{"compound": "rhombohedral CsCrTe₂", "space_group": "R3m", "system": "(0001) biaxial strain, ε = -1%", "method": "DFT-HSE06", "largest on-site spin moment [Bohr magnetons]": 3.332}
{"compound": "triclinic C₁₀H₁₀FeN₄O₁₀", "space_group": "P1̄", "system": "pressure: 4.5 GPa", "method": "optB88-vdW", "remark": "doubtful: the cells may be in different spin or electronic states, so their differences needn't come from the stated change", "largest on-site spin moment [Bohr magnetons]": 3.592}